PBEsol on r2SCAN geometries predicts that vacancy-mediated migration of Cu in TaN (tantalum nitride) [P$\bar{6}$m2] (N sublattice, paired with V_N, rich limits at the elemental references or the onset of spontaneous vacancy formation, other compounds not considered) (remark: the same calculation in r2SCAN missed its lab check; may not be converged with the cell's size; diffusion in real samples may be far faster) has a diffusion activation energy at the equilibrium vacancy concentration under Ta-rich conditions of 4.53 eV and a diffusion activation energy at the equilibrium vacancy concentration under N-rich conditions of 7.20 eV. PBEsol on r2SCAN geometries gives vacancy-mediated migration of Rh in TiSi$_2$ (titanium disilicide) [Fddd] (Ti-site species + V_Ti pair, cell setting a < b < c, chemical-potential range cut off by elemental precipitation or spontaneous vacancies, stability against other compounds not imposed) (remark: the same calculation in r2SCAN missed its lab check; an upper bound; diffusion in real samples may be far faster) a diffusion activation energy at the equilibrium vacancy concentration under Ti-rich conditions of 7.84 eV and a diffusion activation energy at the equilibrium vacancy concentration under Si-rich conditions of 5.83 eV.